Calculated properties

[a mean-field microkinetic model on rev-vdW-DF2 (worse than guessing on published processes)] thermal ALD of Ir on Ir(100) using CpIr(C2H4)2 and H2, doses: 10 Pa for 2 s then 100 Pa for 10 s, with 5 s purges (remark: this model missed its lab check; the model has no sink for the precursor's carbon, so any that stays limits growth; the precursor may go on decomposing, so the real window may end far lower; the film may be impure): ALD window lower temperature limit, 50–400 °C scan = 275 °C
[a mean-field microkinetic model on rev-vdW-DF2 (worse than guessing on published processes)] ruthenium thermal ALD on Ru(10-11), metal precursor Ru(C5H4C2H5)2, co-reactant O2, doses: 10 Pa for 2 s then 100 Pa for 10 s, with 5 s purges (remark: this model missed its lab check; the model has no sink for the precursor's carbon, so any that stays limits growth; saturation is unsure, as dense layers rebuild the surface; rests on which adsorbates are assumed to crowd each other; the precursor may go on decomposing, so the real window may end far lower; the film may be impure): ALD window lower temperature limit, 50–400 °C scan = 200 °C